r2SCAN+rVV10 gives ML arsenene/MoSi₂ (110) a unrelaxed work of separation of 1.355 J/m², a spacing of 2.477 Å, a work function of the contact of 4.214 eV and a change of vacuum level on adding the sheet of 0.185 eV. r2SCAN+rVV10 gives Sn(100) on SiC(11−20) (4H structure) (remark: this method failed its lab check) a work of separation of 1.60 J/m², a work of adhesion (at most twice the metal's surface energy) of 1.19 J/m² and a contact angle of 0 degrees. In experiments on Sn on SiC, the work of adhesion is 0.145 J/m² (1323 K, liquid metal). r2SCAN+rVV10 gives InSe (0001) (P6₃/mmc) covered by RuAl (100) a shortest distance across of 2.44 Å and an interface dipole of -0.60 eV. r2SCAN meta-GGA predicts that YS on InAs(110) has an interface energy of 0.36 J/m². r2SCAN+rVV10 gives Ba₃As₁₄ (010) covered by cubic HfO₂ (110) a work of separation of 0.61 J/m², a shortest distance across of 2.54 Å and an interface dipole of -1.48 eV. r2SCAN meta-GGA gives the Er₃Si₅(11-21) contact on Si(001) (remark: an idealized interface; this method failed its lab check) an electron barrier of 0.58 eV and a hole barrier of 0.20 eV. HSE06 + SOC predicts that a ZnS₀.₇₅Te₀.₂₅/Ge heterostructure, coherently strained to (110)-oriented GaAs has a hole barrier from the first layer into the second of -1.341 eV, a theoretical first layer's gap of 2.095 eV and a theoretical second layer's gap of 0.711 eV. HSE06 hybrid DFT predicts that TiN(001)/Si(001) interface with interstitial F (1.35×10¹⁴ per cm²) (remark: the contact is strongly strained; an idealized interface; the same calculation in r2SCAN failed its lab check) has an energy relative to the main interface site (as an interstitial, in the interior of Si) of 2.59 eV, an energy relative to the main interface site (as an interstitial, in the interface) of 0.00 eV and an energy relative to the main interface site (as an interstitial, in the interior of TiN) of 5.39 eV. r2SCAN with hybrid band edges gives amorphous AlGaO3 on 4H-SiC (remark: a learned potential made the glass; this method failed a lab check: barrier for electrons) an electron barrier of -0.086 eV. r2SCAN with hybrid band edges predicts that the amorphous B₀.₇Mg₀.₃O₁.₃₅/GaN insulator-semiconductor interface (remark: a learned potential made the glass) has a hole barrier of 1.69 eV. r2SCAN+rVV10 predicts that ML α-In₂Se₃ (tetrahedral In down)/Pt (100) (remark: the sheet didn't stay whole) has a unrelaxed work of separation of 2.947 J/m², a spacing of 2.039 Å, a work function of the contact of 5.801 eV and a change of vacuum level on adding the sheet of -0.515 eV. r2SCAN+rVV10 predicts that GeS (100) covered by In (101) has a shortest distance across of 3.09 Å and an interface dipole of -0.09 eV. r2SCAN+rVV10 predicts that R-3m As(0001) on P63/mmc MnAs(10-11) has a work of separation of 1.13 J/m², a shortest distance across of 2.47 Å and a contact potential of 0.86 eV. dielectric-dependent PBE0 predicts that amorphous Si0.8Sc0.2O1.9 on 4H-SiC (remark: a learned potential made the glass) has a theoretical insulator gap of 9.053 eV. r2SCAN+rVV10 predicts that InAs (110) covered by body-centered cubic W (110) has a shortest distance across of 2.51 Å and an interface dipole of 1.02 eV. r2SCAN+rVV10 predicts that the InAs (110)/CuInSe₂ (110) heterojunction has a valence offset (film less substrate) of -0.12 eV.